{"compound": "Ba4TeSI2", "space_group": "P-1", "method": "r2SCAN meta-GGA", "V/N [Å³ per atom]": 40.2}
{"compound": "MnNi7", "space_group": "Cmmm", "method": "PET-OMat-S (machine-learned potential)", "remark": "without LO-TO splitting", "highest optical phonon frequency at Γ [cm-1]": 283}
{"compound": "BiCu2LaO4", "space_group": "P-3m1", "method": "DFT-LDA", "V/N [Å³ per atom]": 17.0}
{"compound": "F6OsSr", "space_group": "R-3m", "method": "SCAN+rVV10", "net spin moment [μB per atom]": 0.25}
{"compound": "MoSi4Ta2Ti", "space_group": "Pmm2", "system": "uniaxially strained by +0.5% along [010]", "method": "HSE06 hybrid DFT", "computed VBM–CBM gap [eV]": 0.00}
{"compound": "Pd5Ag2As", "space_group": "I4/mmm", "system": "-1.5% biaxial strain in the (110) plane", "method": "r²SCAN-L", "D(E) averaged from about 0.2 eV below to about 0.2 eV above EF [states/eV per atom]": 0.480}
{"compound": "GaPdPt2Sc4", "space_group": "R-3m", "method": "r2SCAN meta-GGA", "V/N [Å³ per atom]": 18.0}
{"compound": "V5Se4", "space_group": "I4/m", "system": "+0.75% biaxial strain in the (001) plane", "method": "PET-MAD-S 1.6 (machine-learned potential)", "V/N [Å³ per atom]": 16.0}
{"compound": "Ru3ZnZr8", "space_group": "P4/mmm", "method": "r2SCAN meta-GGA", "D(E) averaged from about 0.4 eV below to about 0.4 eV above EF [states/eV per atom]": 0.813, "Hill-averaged shear modulus GH [GPa]": 59.80, "Young's modulus (Voigt–Reuss–Hill average) [GPa]": 155.8, "elastic stiffness constant C11 [GPa]": 244.8, "elastic stiffness constant C12 [GPa]": 81.97, "elastic stiffness constant C13 [GPa]": 91.69}
{"compound": "HfPbSi2O8", "space_group": "P3", "method": "rSCAN", "remark": "doubtful: it includes the strain energy of another functional's geometry", "E_f [eV per atom]": -2.54}
{"compound": "CdMgMn4S2Se4", "space_group": "P1", "method": "PBEsol+DMFT", "remark": "not the ground state", "maximum long-time d-shell magnetic moment in the paramagnetic phase [μ_B]": 4.789, "max. instantaneous d moment [μ_B]": 4.811}
{"compound": "BaCoF6", "space_group": "R-3m", "method": "TASK", "largest atomic spin magnetic moment [μ_B]": 3.545}